Calculated properties

formula  symmetry  case  functional  orientationally averaged effective hole mass (harmonic average) [m0]
hexagonal La2O3  P-3m1  -3.6% uniaxial strain along [0001]  DFT (LDA)  1.653